Computed values

* InGaAl3N5 (Imm2, no. 44), neutral vacant Al site (site 2 of 3), calculated in a cell of 50 atoms: r2SCAN computed gap between filled and empty levels 0.821 eV
* W2C (Pbcn): SCAN+rVV10 density of states within about 0.4 eV of the Fermi level 0.456 states/eV per atom
* Pt5Ni4Cu (P4/mmm, no. 123): r2SCAN density of states within about 0.2 eV of the Fermi level 0.908 states/eV per atom, spin polarisation near the Fermi level -59.08 %, largest spin moment on one atom 1.013 μB
* In2S2Se(001) surface (C2/c, no. 15), 8.9 Å thick film: HSE06 ionization energy 6.96 eV
* HgZn6S5Se2 (Cm, no. 8), As incorporated on the S sublattice (site 1 of 5), 1/15 substitution: r2SCAN (remark: doubtful) net spin moment of the cell 0.250 μB, largest spin moment on one atom 0.080 μB
* TaW2S3Se3 (Cm), sheet, 3 layers: r2SCAN+D3(BJ) density of states within about 0.2 eV of the Fermi level 0.314 states/eV per atom
* stannite Cu2HgSnSe4 (I-42m, no. 121), Ta incorporated on the Sn sublattice, 1/4 substitution: HSE06 computed widest gap near the Fermi level 0.550 eV, computed gap between filled and empty levels 0.000 eV; vs expt.: undoped Cu2HgSnSe4 (tetragonal, I-42m): band gap = 0.17 eV
* InFeTa2O8 (Cm, no. 8): HSE06 onset of strong absorption (10 per μm) 4.508 eV, reflectance at 589 nm 11.14 %, refractive index at 589 nm 2.002, extinction coefficient at 589 nm 0.000, refractive index at 193 nm 2.203, extinction coefficient at 193 nm 0.391
* LaRhPdSbAs(100) surface (P4/nmm, no. 129), 4.5 Å thick film: r2SCAN surface energy 0.93 J/m²
* HfSbSe4 (C2/m, no. 12), ultrathin sheet, 4 monolayers: r2SCAN+D3(BJ) density of states within about 0.2 eV of the Fermi level 0.317 states/eV per atom
* Na3LiCa2N2I2 (Fmmm, no. 69): HSE06 computed widest gap near the Fermi level 1.162 eV, computed gap between filled and empty levels 1.162 eV
* Ag9Cu3Sn4 (Pm), Pb substituting for Sn (site 4 of 4), 1 in 8: optB88-vdW (remark: doubtful: it includes the strain energy of another functional's geometry) substitution energy 0.32 eV